Simulation summary

With r²SCAN, we obtain for Hf2Be4O (P-6m2, #187) a density of 8.25 g/cm³, an energy above competing phases of 186 meV/atom, a cohesive energy of 5.20 eV/atom and a states at Fermi level of 0.19 per eV per atom.

Calculations on Cs2GeI4Br2 (Imm2, #44) with r²SCAN yield an electronic permittivity by r2SCAN of 5.12.

With r2SCAN+U+rVV10 fit to orders, we obtain for ZnFeOCl3 (P-4m2, #115) (transition: Néel) a Curie-Weiss temperature by the fit to orders of -671 K, a magnon bandwidth by the fit to orders of 57 meV and a magnon speed by the fit to orders of 21.9 km/s.

Calculations on Na2TeI6 (C2/m, #12) with r2SCAN+rVV10 yield a calculated least direct gap of 2.01 eV.